Simulation summary

With r²SCAN with spin–orbit coupling + Boltzmann transport with a constant mean free path, we obtain for Heusler Cu2ZrAl (r2SCAN-optimized geometry) (remark: the same calculation in r2SCAN missed its lab check) an apparent charge-carrier density from the modulus of the mean Hall constant at 295 K of 3.08 ×10²² cm⁻³ and a Hall-effect mobility at 295 K per nm of carrier mean free path of 1.64 cm2/V·s.

With RPBE//r²SCAN+rVV10, we obtain for the reaction ZrCl3* + F* → ZrFCl3(g) at the added Zr atom (originally bonded to 6 F) on β-ZrF4(100) with one extra ZrF4 unit (1.54 nm² slab cell) (remark: not checked against measurements) an etch product desorption energy of -0.55 eV.

Calculations on the O atom (of those within 4 Å) whose 1s level changes most at interstitial H (charge -1) in amorphous indium-zinc oxide (1:3 In:Zn) with DFT (r2SCAN) (remark: such values missed their lab check; a learned potential made the glass; some sites include a lasting rearrangement of the glass; most sites probably have a lower form) yield a site-averaged magnitude of C_Q for ¹⁷O (16 sites) of 2.54 MHz, a 16-site minimum of the magnitude of C_Q = eQV_zz/h for O-17 of 0.63 MHz, a 16-site maximum of the magnitude of C_Q = eQV_zz/h for O-17 of 4.85 MHz, a spread (1 s.d.) in the absolute value of the nuclear quadrupole coupling constant C_Q of ¹⁷O among 16 sites of 1.22 MHz, a mean magnitude of the ¹⁷O quadrupolar coupling constant C_Q over the 5 sites coordinated by 2 In and 2 Zn of 1.98 MHz and a mean magnitude of the ¹⁷O quadrupolar coupling constant C_Q over the 8 sites coordinated by 1 In and 3 Zn of 2.46 MHz.

Calculations on the gas-phase reaction Mo(NEtMe)6 → Mo(NEtMe)5 + NEtMe with r²SCAN-D4//PBE0-D3(BJ) (remark: not checked against measurements; the functionals disagree widely) yield a BDE at 298 K of 155.2 kJ/mol.

Calculations on the reactant adduct in the vapor-phase ligand-exchange step NbBr5 + AlCl3 → NbBr4Cl + AlBrCl2 (2S+1 = 1) with r²SCAN-D4//ωB97X-D3(BJ) (remark: not checked against measurements) yield an enthalpy relative to the separated reactants at 298 K of -53.8 kJ/mol.

With ωB97M-V/SMD//B3LYP-D4, we obtain for the second transition state in the aqueous cleavage of the Si-O bond of Si(OH)2F-OSi(OH)3 (a cluster model of SiO2) by HF2⁻ with NH4⁺ (3 further explicit waters, etchant at 1 mol/L, its parts already together, associative path; at this point: 2 H transfers) a Wiberg bond index (WBI) for the Si-O bond to the departing group of 0.41, an IAO charge on the central Si atom of 1.97 e and an IAO partial charge of the leaving oxygen atom of -0.92 e.

With rev-vdW-DF2//r²SCAN+rVV10, we obtain for the reaction N-H* + MoO2Cl2 → N-MoO2Cl* + HCl at a full inhibitor layer of benzoic acid (bound by PhCOOH + NH2* → C7H5O2* + NH3; 4.3 per nm²), less one molecule per cell, on amorphous Si3N4 with surface densities of 4.3 NH2 and 4.3 NH per nm² (in-plane cell area 1.16 nm²) (remark: not checked against measurements; an unconfirmed saddle; its edge-sharing tetrahedra may be unusually reactive; one patch of a glass that a learned potential made; the slab has a lower form) an E_TS relative to the separated reactants of 0.67 eV and a surface reaction barrier starting from the adsorbed state of 1.19 eV.

With PBE0-D3(BJ)//ωB97X-D3(BJ), we obtain for the gas-phase reaction HfI4 + B(OH)(OSiH3)2 → Hf(OB(OSiH3)2)I3 + HI (second reactant: a molecular model of boron's hydroxyl; surface modeled: silica) (remark: not checked against measurements; another of the model's groups binds in the highest saddle, which may lie too low) an activation enthalpy ΔH‡ at 298 K for the singlet pathway from isolated reactants of 6.1 kJ/mol.

Calculations on the fifth intermediate in the aqueous cleavage of the Si-N bond of Si(NHSiH3)2(OH)-NHSiH3 (a cluster model of silicon nitride) by HF with H3PO4 (3 further explicit waters, etchant at 1 mol/L, its parts already together, associative path; at this point: adduct) with B3LYP-D4/C-PCM yield a Si–N(leaving group) distance of 1.709 Å, a Si–F bond distance (new bond) of 1.708 Å and an angle between the newly formed bond and the leaving-group bond of 92 deg.

With r²SCAN+rVV10, we obtain for the reaction O-H* + MoCl5 → O-MoCl4* + HCl at a full inhibitor layer of methanethiol (bound by MeSH + OH* → CH3S* + H2O; 4.5 per nm²), less one molecule per cell, on amorphous Al2O3 with 7.2 OH per nm² (1.11 nm² cell) (remark: not checked against measurements; one patch of a glass that a learned potential made; the slab has a lower form) a reaction energy to the fully separated products, referenced to the separated reactants of -0.40 eV.

With r²SCAN-D4//ωB97X-D3(BJ), we obtain for the gas-phase silylation WH2Cp2 + SiH2Cl2 → WH(SiHCl2)Cp2 + H2 (remark: not checked against measurements) an activation enthalpy ΔH‡ at 298 K for the singlet pathway from isolated reactants of 128.0 kJ/mol.

Calculations on co-substituted orthorhombic HfO2 (space group Pbcn, No. 60) with cation-site occupancies of 3.12% La and 3.12% Sc and 1.56% of the O sublattice unoccupied to balance the charge (fully relaxed, single Hf30LaScO63 SQS) with r²SCAN+rVV10 yield a cell volume divided by the number of cation sites of 36.30 Å3.

Calculations on the surface reaction Al(CH3)2_ads → Al(CH3)_ads + CH3_ads at the Al-terminated (001) surface of θ-CuAl2 with rev-vdW-DF2 (remark: this method puts whole depositions too far uphill) yield a Δ_rE for separately adsorbed species of -0.16 eV.

Calculations on an inhibitor layer of 1,3-diisopropylimidazol-2-ylidene (bound by IiPr → C9H15N2* + ½ H2) on bare (110) face of molybdenum (1.54 nm² surface unit cell, packing density 0.7 molecules/nm²) with r²SCAN+rVV10 yield a vdW surface coverage fraction of 0.36, a largest opening diameter of 7.0 Å and a mean top-atom height of the adsorbed molecules above the surface of 4.6 Å.

With rev-vdW-DF2, we obtain for the Rh(110) slab with a single C-for-Rh substitution at 5.2 Å depth (structural relaxation displaces carbon from the site) a z(C) − z(top atoms of clean surface) of -3.99 Å, a distance of C from the ideal lattice position of 1.77 Å, a distance between C and the closest Rh atom of 1.96 Å, an atoms-in-molecules (AIM) charge of carbon of -0.44 e and a max. host atom displacement of 0.09 Å.

With DFT (r2SCAN), we obtain for B on Ge's site next to interstitial H in diamond-cubic Ge (Fd-3m) (at the measured lattice, charge 0, C3v symmetry, local vibrational mode: the 2nd highest of 4, 2-fold degenerate) a fractional contribution of the defect's boron atom to the kinetic energy of the mode of 0.86 and a fractional contribution of the defect's hydrogen atom to the kinetic energy of the mode of 0.09.

Calculations on zirconium-site silicon in HfZrO4 (Cmmm) with r²SCAN with HSE06 band edges (remark: a further charge may be stable) yield a most positive stable charge of 2 e and a lowest stable charge state of 0.00 e.

Calculations on wurtzite AlN with Gd on 33.3% of the cation sites ((0001) film at -3% biaxial strain, one quasi-random Al32Gd16N48 cell) with r²SCAN+rVV10 (remark: this method missed its lab check) yield an optical dielectric constant normal to the c-axis of 5.49 and a high-frequency dielectric constant parallel to the c axis of 5.53.

With LAK on r²SCAN geometries, we obtain for an O atom (bonded to 3 In and 1 Zn at 1.98 to 2.22 Å) in amorphous In-Ga-Zn-O (In:Ga:Zn = 2:3:1) (pristine, quenched model 2) (remark: such values missed their lab check; a learned potential made the glass) an oxygen-17 quadrupolar coupling C_Q of 1.31 MHz.

Calculations on the gas-phase dissociative ionization e⁻ + 1,3,5-C6H3F3 → C6H3F2 (SMILES Fc1c[c]cc(F)c1) + F⁺ + 2 e⁻ (parent molecule: 1,3,5-trifluorobenzene) with PBE0-D3(BJ)//ωB97X-D3(BJ) yield a thermochemical threshold E_th(0 K) of 22.77 eV.

Calculations on Ca-doped m-HfO2 (P21/c), 6.25 cat% Ca, with 3.12% compensating O vacancies (fully relaxed, single Hf30Ca2O62 SQS) with r²SCAN+rVV10 yield an average AIM (Bader) charge of Ca of 1.57 e, an average AIM (Bader) charge of Hf of 2.71 e and an average AIM (Bader) charge of O of -1.36 e.

With PBEsol + defect scattering theory, we obtain for interstitial silicon in Rh2Si (Pnma) (remark: not checked against measurements; a host atom left its site as it relaxed; may depend on the cell's size) an average residual resistivity per at.% over crystal directions, dilute limit of 91.1 μΩ cm per at.%.

With r²SCAN-D4//ωB97X-D3(BJ), we obtain for the gas-phase dissociative ionization e⁻ + GeCl3(O2CH) → GeCl3 + O2CH⁺ (rearranged) + 2 e⁻ (remark: not checked against measurements) a thermochemical threshold E_th(0 K) of 11.21 eV.

With PBE0-D3(BJ), we obtain for the gas-phase reaction Cu(acac)2 → Cu(acac) + acac (acac: acetylacetonate) (remark: not checked against measurements) a ΔH_rxn at 298 K of 305.1 kJ/mol and a reaction entropy at 298 K and 1 bar of 205 J/(mol K).

Calculations on gaseous MoCp(allyl)⁻ (doublet, anion of: (allyl)(cyclopentadienyl)molybdenum) with ωB97X-D3(BJ) (remark: a ground state's spin is unsure) yield a shortest central atom–ligand distance d(Mo–C) of 2.083 Å, a longest Mo–C distance from the central atom to a ligand of 2.349 Å and a Cp-Mo-allyl angle of 149 degrees.

Calculations on the Al(NCO)⁻ + H dissociation channel of electron attachment to an isolated AlH(NCO) molecule with ωB97M-V//ωB97X-D3(BJ) (remark: not checked against measurements) yield a thermochemical threshold E_th(0 K) of 1.32 eV.

Calculations on C2H4 adsorbed on TiN(111), with a full layer of NH in the places of the next N (coverage 1.08 per nm², intact) with r²SCAN+rVV10 (remark: not checked against measurements; an idealized termination) yield a ΔE_ads (negative means binding) of -0.22 eV.

Calculations on gaseous [Sr(OMe)2]2 with PBE0-D3(BJ) yield a dipole moment of the molecule, μ of 9.69 D, a HOMO energy level of -5.52 eV, a computed HOMO-LUMO separation of 4.13 eV, a ZPVE of 422.6 kJ/mol, a standard-state entropy at 298 K of 617 J/(mol K) and a harmonic wavenumber of the strongest infrared band of 1152 1/cm.

With vdW-DF2, we obtain for WCl6 adsorbate on a clean CoSi2(111) substrate ending in a Si/Co/Si trilayer (coverage 0.91 × 10¹⁴ cm⁻², molecular state) (remark: not checked against measurements; at best metastable, as a reacted form is lower in r2SCAN+rVV10) a ΔE_ads (negative means binding) of -1.02 eV.

Calculations on an adlayer of CH3C on Si-terminated tetragonal WSi2(112) (1.24 nm² cell) with rev-vdW-DF2 (remark: not checked against measurements; the surface itself rearranges) yield an adlayer formation energy per adsorbate at 5.6/nm², with gaseous CH4 and H2 as reference states of 1.64 eV, an adlayer formation energy per adsorbate at 6.4/nm², with gaseous CH4 and H2 as reference states of 1.70 eV, an adlayer formation energy per adsorbate at 8.0/nm², with gaseous CH4 and H2 as reference states of 1.86 eV and an adlayer formation energy per adsorbate at 8.8/nm², with gaseous CH4 and H2 as reference states of 2.02 eV.

With rev-vdW-DF2, we obtain for CHOH_ad → COH_ad + H_ad on Al-terminated γ-TiAl (110) a C–H distance in the transition state, breaking bond of 1.54 Å, a TS imaginary mode frequency with a frozen slab (absolute value) of 935 1/cm, a q_Bader(ads) at the TS of -2.12 e and a ZPVE correction to the forward barrier height of -0.12 eV.

With DFT (LDA), we obtain for a rutile cell of 8 TiO2 formula units with 2 Ti replaced with Al and 1 O atom removed (coherent (101) epitaxy on IrO2, most stable of the configurations tested, P1, ideal rutile setting, single-domain state at 0 K, strain held fixed) (remark: the same calculation in r2SCAN+rVV10 missed its lab check; undoped rutile TiO2 comes out much too soft) a ⟨ε_s⟩ of 44.5, a zero-frequency dielectric constant for E ⊥ film plane of 60.2, a static dielectric constant ε_0 in the a direction of 33.0, a b-axis static dielectric constant of 31.0 and a static dielectric tensor component ε_cc of 69.5.